Calculated properties

TaAlSi(111) (space group Cmcm) was studied in r²SCAN, where its work function equals 4.32 eV. BaAg2Sn2(103) (space group I4/mmm) was studied in r²SCAN, where its work function equals 3.61 eV. Within GGA-PBEsol, the (10-11) surface of Sc5Se4 (space group R-3m) is found to have a work function of 3.70 eV. Within r2SCAN+rVV10, the (011) surface of Pt3Zn2Ga (space group Pmmm) is found to have a work function of 5.02 eV. Within r²SCAN, Pd5InAs(113) (space group P4/mmm) is found to have a work function of 4.76 eV. Within r²SCAN, Ta2Os4ZnSn(001) (space group P4/mmm) is found to have a work function of 3.98 eV. Au2Cd3(010) (space group Cmcm) was studied in r²SCAN, where its work function equals 4.29 eV. Within r2SCAN+rVV10, In4Bi3(100) (space group P21/m) is found to have a work function of 4.38 eV. Within r²SCAN, HfZrCu(101) (space group Fmmm) is found to have a work function of 3.77 eV. Within GGA-PBEsol, Ti3Re6Al(010) (space group Amm2) is found to have a work function of 4.79 eV. Within r²SCAN, the (010) surface of Sc3C4 (space group P2/c) is found to have a work function of 2.42 eV. Within r²SCAN, Dy2IrAu(331) (space group Fm-3m) is found to have a work function of 3.31 eV. Within r²SCAN, MgTi2N3(010) (space group Immm) is found to have a work function of 2.78 eV. Within LDA, Sc2WOs3(10-10) (space group P63/mmc) is found to have a work function of 4.13 eV. Within r²SCAN, the (112) surface of MnCo3 (space group P4/mmm) is found to have a work function of 4.26 eV. YZr4N6(130) (space group Cmcm) was studied in r²SCAN, where its work function equals 2.14 eV. The (112) surface of La5AuTe4 (space group I4/mmm) was studied in r²SCAN, where its work function equals 2.75 eV. Within GGA-PBEsol, Sc3ZnN(210) (space group Pm-3m) is found to have a work function of 3.00 eV. The (101) surface of ZrNi2B2C (space group I4/mmm) (no spin) was studied in r²SCAN, where its work function equals 3.19 eV. Within r²SCAN, NaPd4Sn4(310) (space group I4/m) is found to have a work function of 4.18 eV. TlBa3Cu8Te2Se6(001) (space group P4/mmm) was studied in r²SCAN, where its work function equals 2.72 eV. Within r²SCAN, TiFeRuSi(110) (space group F-43m) (no spin) is found to have a work function of 4.37 eV. Within r²SCAN, the (100) surface of CaFeO3 (calcium ferrate(IV)) (space group Pnma) is found to have a work function of 5.81 eV. The (211) surface of ScTaB4 (space group Pbam) was studied in r²SCAN, where its work function equals 4.21 eV.